Computed values

Formula  System  Method  Remark  Adsorption energy (negative if bound) [eV]
iPrOH adsorbed on α-quartz SiO2(0001) with 9.7 geminal silanols per nm²  undissociated, 0.70 molecules/nm²  ωB97M-V//r²SCAN+rVV10  the same calculation in r2SCAN+rVV10 missed its lab check  -0.67